Simulation summary

Formula	System	Theory	Remark	Result
β-Si<sub>3</sub>N<sub>4</sub>(0001) surface with 6.0 NH<sub>2</sub> groups and 6.0 NH groups per nm²	etch step (*N)2SnF2 + HF(g) + H2O(g) → (*N)SnF3···*NH + H2O(g) (HF adding across the Sn-N back bond, with H2O as the proton's relay; once the site has reacted with 1 HF; Sn in place of the reacting Si atom; the site also has a dative bond to *NH2), 1.50 nm² surface cell	r²SCAN+rVV10	-	ZPE correction to the transition-state energy relative to the separated reactants 0.10 eV; ΔE<sub>ZPE</sub> (separated reactants → separated products) 0.13 eV
amorphous GeS2	reaction S-S + CH3OH → S-OCH3 + H-S of one molecule with one S-S bond, at one 2.05 Å bond picked as typical, with the attacked S bonded to 1 S and 1 Ge, and the leaving S to 1 S and 1 Ge at an angle of 101° to the bond	r²SCAN+rVV10	a learned potential made the glass; the highest of 2 saddles	ZPE of the transition state minus that of the free gas and the empty glass -0.09 eV
MgSiO<sub>3</sub> (amorphous)	reaction Si-O + HBr → Si-Br + H-O of one molecule with one Si-O bond, at one 1.64 Å bond of the attacked SiO4 unit, selected for low transition-state energy, the leaving O bound to 2 Si and 1 Mg at 124° and 130° from the bond	r²SCAN+rVV10	a learned potential made the glass; other bonds change too; rough, as the saddle's unstable mode wasn't resolved	ZPE of the transition state minus that of the free gas and the empty glass 0.12 eV
alpha-cristobalite SiO<sub>2</sub> (101) surface, single silanol coverage 4.9 /nm²	reaction O-Co(C5H5)* + NH3 → O-Co(NH2)* + CpH (co-reactant's ligand exchange; following O-H* + CoCp2 → O-Co(C5H5)* + CpH; the grafted Co is bonded to one O and one OH of the surface), 1.63 nm² surface cell	r²SCAN+rVV10	its electronic state is in doubt; the reference surface isn't in its lowest form	zero-point energy correction to the transition-state energy relative to the separated reactants 0.07 eV; zero-point energy correction to the adsorption energy before reaction 0.16 eV; ZPE(separated products) − ZPE(separated reactants) -0.03 eV
B/P co-doped amorphous silica (3 B and 2 P per 14 Si, Si<sub>28</sub>B<sub>6</sub>P<sub>4</sub>O<sub>75</sub> supercell)	reaction Si-O + HBr → Si-Br + H-O of one molecule with one Si-O bond, scission of a representative 1.62 Å bond, with 4 O around the attacked silicon and 2 Si subtending 142° at the leaving oxygen	r²SCAN+rVV10	the glass is a bond-switching model; rough, as the saddle's unstable mode wasn't resolved; the attacked bond doesn't fully break	ZPE of the transition state minus that of the free gas and the empty glass 0.09 eV
hydroxylated monoclinic HfO2(-111), with 2.3 terminal OH, 2.3 bridging OH and 2.3 H2O per nm²	reaction O-H* + MgCp2 → O-Mg(C5H5)* + CpH (first ligand exchange), 1.31 nm² cell	r²SCAN+rVV10	-	zero-point energy correction to the transition-state energy relative to the separated reactants -0.14 eV; ZPE(separated products) − ZPE(separated reactants) -0.05 eV